Formula, Case, Method, Remark, Mean energy of the lowest minority-spin Zr d level in the conduction band above the valence band edge [eV], "Bottom of the lowest minority-spin Zr d level in the conduction band, above the valence band edge [eV]", "Lowest minority-spin Zr d CB resonance, upper edge above E_v [eV]", Occupation of the lowest Zr d level in the conduction band in the minority-spin channel [%], Localization on Zr of the lowest minority-spin Zr d level in the CB [%]
"Zr-doped GaN (P63mc, 6.25% of Ga sites substituted, 2.7×10²¹ cm⁻³)", "without spin-orbit coupling, periodic arrangement of neutral dopant atoms, undoped bulk r2SCAN cell dimensions", HSE06 on r2SCAN geometries, "not checked against measurements; dopant states pin the Fermi level, so the carrier count is an estimate", 5.32, 5.00, 5.52, 0.0, 53